First-principles data

Crystal & Symmetry & Theory & Calculated band gap [eV] \\
\hline
Li4TeO5 & P-1 & HSE06 hybrid DFT & 5.1 \\